- gas-phase reaction W(OEt)6 → WH(OEt)5 + MeCHO: transition-state theory on r²SCAN-D4//PBE0-D3(BJ) (remark: not checked against measurements) log10 of the high-pressure-limit rate constant in s⁻¹ at 200 °C -10.9, log10 of the high-pressure-limit rate constant in s⁻¹ at 300 °C -6.8, log10 of the high-pressure-limit rate constant in s⁻¹ at 400 °C -3.8
- gas-phase reaction GaH2I → GaH + HI: transition-state theory on ωB97M-V//PBE0-D3(BJ) (remark: not checked against measurements) log10 of the high-pressure-limit rate constant in s⁻¹ at 200 °C -8.9, log10 of the high-pressure-limit rate constant in s⁻¹ at 300 °C -4.9, log10 of the high-pressure-limit rate constant in s⁻¹ at 400 °C -2.1
- gas-phase reaction AlMe2(OiPr) → AlMe2(OH) + propene: transition-state theory on CCSD(T)//PBE0-D3(BJ) (remark: not checked against measurements) log10 of the high-pressure-limit rate constant in s⁻¹ at 200 °C -16.3, log10 of the high-pressure-limit rate constant in s⁻¹ at 300 °C -11.0, log10 of the high-pressure-limit rate constant in s⁻¹ at 400 °C -7.3
- gas-phase reaction Ti(iPr)Cl3 → TiHCl3 + propene: transition-state theory on CCSD(T)//PBE0-D3(BJ) (remark: not checked against measurements; the saddle lies below the separated products) log10 of the high-pressure-limit rate constant in s⁻¹ at 200 °C -2.5, log10 of the high-pressure-limit rate constant in s⁻¹ at 300 °C 0.2, log10 of the high-pressure-limit rate constant in s⁻¹ at 400 °C 2.1
- gas-phase reaction V(OMe)4 → VH(OMe)3 + HCHO: transition-state theory on PBE0-D3(BJ) (remark: not checked against measurements; the saddle lies below the separated products) log10 of the high-pressure-limit rate constant in s⁻¹ at 200 °C -11.9, log10 of the high-pressure-limit rate constant in s⁻¹ at 300 °C -7.4, log10 of the high-pressure-limit rate constant in s⁻¹ at 400 °C -4.2
- the gas-phase reaction NbO(NMe2)3 → Nb(O)H(NMe2)2 + MeN=CH2: transition-state theory on ωB97M(2)//PBE0-D3(BJ) (remark: not checked against measurements) log10 of the high-pressure-limit rate constant in s⁻¹ at 200 °C -8.1, log10 of the high-pressure-limit rate constant in s⁻¹ at 300 °C -4.4, log10 of the high-pressure-limit rate constant in s⁻¹ at 400 °C -1.7
- gas-phase reaction Ag(OMe) → AgH + HCHO: transition-state theory on ωB97M(2)//PBE0-D3(BJ) (remark: not checked against measurements) log10 of the high-pressure-limit rate constant in s⁻¹ at 200 °C 0.5, log10 of the high-pressure-limit rate constant in s⁻¹ at 300 °C 2.7, log10 of the high-pressure-limit rate constant in s⁻¹ at 400 °C 4.4
- gas-phase reaction As(OMe)3 → AsH(OMe)2 + HCHO: transition-state theory on ωB97M(2)//PBE0-D3(BJ) (remark: not checked against measurements) log10 of the high-pressure-limit rate constant in s⁻¹ at 200 °C -12.6, log10 of the high-pressure-limit rate constant in s⁻¹ at 300 °C -8.2, log10 of the high-pressure-limit rate constant in s⁻¹ at 400 °C -5.0
- the gas-phase reaction V(NtBu)(OiPr)3 → V(NtBu)(OH)(OiPr)2 + propene: transition-state theory on r²SCAN-D4//PBE0-D3(BJ) (remark: not checked against measurements) log10 of the high-pressure-limit rate constant in s⁻¹ at 200 °C -11.6, log10 of the high-pressure-limit rate constant in s⁻¹ at 300 °C -7.1, log10 of the high-pressure-limit rate constant in s⁻¹ at 400 °C -3.9
- gas-phase reaction As(NiPr2)3 → AsH(NiPr2)2 + iPrN=CMe2: transition-state theory on r²SCAN-D4//PBE0-D3(BJ) (remark: not checked against measurements) log10 of the high-pressure-limit rate constant in s⁻¹ at 200 °C -12.3, log10 of the high-pressure-limit rate constant in s⁻¹ at 300 °C -7.8, log10 of the high-pressure-limit rate constant in s⁻¹ at 400 °C -4.6
- gas-phase reaction InH2(OEt) → InH2(OH) + C2H4: transition-state theory on r²SCAN-D4//PBE0-D3(BJ) (remark: not checked against measurements) log10 of the high-pressure-limit rate constant in s⁻¹ at 200 °C -13.0, log10 of the high-pressure-limit rate constant in s⁻¹ at 300 °C -8.4, log10 of the high-pressure-limit rate constant in s⁻¹ at 400 °C -5.1
- gas-phase reaction Ge(OiPr)2 → GeH(OiPr) + Me2CO: transition-state theory on ωB97M-V//PBE0-D3(BJ) (remark: not checked against measurements; the saddle lies below the separated products) log10 of the high-pressure-limit rate constant in s⁻¹ at 200 °C -1.6, log10 of the high-pressure-limit rate constant in s⁻¹ at 300 °C 1.0, log10 of the high-pressure-limit rate constant in s⁻¹ at 400 °C 2.9
- gas-phase reaction BH3 → BH + H2: transition-state theory on CCSD(T)//ωB97M-V (remark: not checked against measurements) log10 of the high-pressure-limit rate constant in s⁻¹ at 200 °C -23.7, log10 of the high-pressure-limit rate constant in s⁻¹ at 300 °C -17.0, log10 of the high-pressure-limit rate constant in s⁻¹ at 400 °C -12.2
- gas-phase reaction GaMe2(NMe2) → GaHMe2 + MeN=CH2: transition-state theory on CCSD(T)//PBE0-D3(BJ) (remark: not checked against measurements) log10 of the high-pressure-limit rate constant in s⁻¹ at 200 °C -5.3, log10 of the high-pressure-limit rate constant in s⁻¹ at 300 °C -2.0, log10 of the high-pressure-limit rate constant in s⁻¹ at 400 °C 0.3
- gas-phase reaction Si(NMe2)3(OiPr) → Si(NMe2)3(OH) + propene: transition-state theory on ωB97M-V//PBE0-D3(BJ) (remark: not checked against measurements) log10 of the high-pressure-limit rate constant in s⁻¹ at 200 °C -15.1, log10 of the high-pressure-limit rate constant in s⁻¹ at 300 °C -10.1, log10 of the high-pressure-limit rate constant in s⁻¹ at 400 °C -6.5
- gas-phase reaction GaMe2(OEt) → GaMe2(OH) + C2H4: transition-state theory on PBE0-D3(BJ) (remark: not checked against measurements) log10 of the high-pressure-limit rate constant in s⁻¹ at 200 °C -14.8, log10 of the high-pressure-limit rate constant in s⁻¹ at 300 °C -9.8, log10 of the high-pressure-limit rate constant in s⁻¹ at 400 °C -6.2